Simulation summary

At the DFT (PBEsol) level, NiAs-type MgTe (P63/mmc) shows an E − E(R3m) of -18.95 meV atom⁻¹.
According to WC, MgZnS2 (I-42d) (remark: doubtful: it includes the strain energy of another functional's geometry) has an E − E(R3m) of -8.78 meV atom⁻¹.